According to r²SCAN + spin-orbit coupling, electrons in trigonal zinc(II) sulfide (No. 156) has a maximum S²σ/τ at 300 K of 1.6 ×10¹⁰ W/(m K² s), a maximum S²σ/τ at 600 K of 4.7 ×10¹⁰ W/(m K² s) and a maximum S²σ/τ at 900 K of 8.3 ×10¹⁰ W/(m K² s).
At the DFT-r2SCAN level, monoclinic Sc8RhCu2 (No. 12) shows a ΔE_hull of 4 meV per atom.
According to r²SCAN+rVV10 and r²SCAN, orthorhombic Sr2MgSb2 (No. 36) has an effective mass of the hole polaron of 0.75 m₀.
At the r²SCAN with HSE06 band edges level, vanadium at the Mg position in orthorhombic ordered Mg0.25Cd0.75O (No. 47) (in the growth that favours it most) (remark: further charges may be stable; Its formation energy is below zero at every Fermi level, so either the crystal takes up this defect in bulk, or a competing phase that would limit it isn't listed) shows a formation energy (EF = Eg/2) of -2.22 eV.